{"compound": "α-Al2O3", "space_group": "R-3c", "system": "Ge on Al's site next to a vacancy of Al, charge +1, spin 3/2, about C3 symmetry, nucleus: Al with 6 O at 1.84 to 1.99 Å, 1.87 Å from the atom with the most spin, mean of 3 alike", "method": "DD-PBE0 on HSE06 geometries", "remark": "a state with opposed spins is lower; the ground state is unsure", "e²qQ/h of ²⁷Al [MHz]": -2.13, "atomic spin population (Voronoi partitioning) [electrons]": -0.005}
{"compound": "w-AlN", "system": "phosphorus atom occupying a nitrogen lattice site (P_N), charge +1, spin 1/2, about C3v symmetry, nucleus: Al with 3 N at 1.85 Å and 1 P at 2.42 Å, 2.42 Å from the atom with the most spin", "method": "r2SCAN on HSE06 geometries", "e²qQ/h of ²⁷Al [MHz]": 18.8, "atomic spin population (Voronoi partitioning) [electrons]": 0.069}